{"formula": "B2 AuZn", "case": "+4.5% shear, axes [001] and [110]", "xc": "LDA", "N(E) within ~0.2 eV of E_F [states/eV per atom]": 0.230, "Fermi-surface average of v_F [10⁵ m/s]": 15.15, "energy difference ΔE with respect to the unstrained lattice [meV/atom]": 6.301, "shear component of the stress tensor [GPa]": 2.827}
{"formula": "VCoB2", "sg": "I-4m2", "xc": "r2SCAN", "N(E) within ~0.2 eV of E_F [states/eV per atom]": 0.432}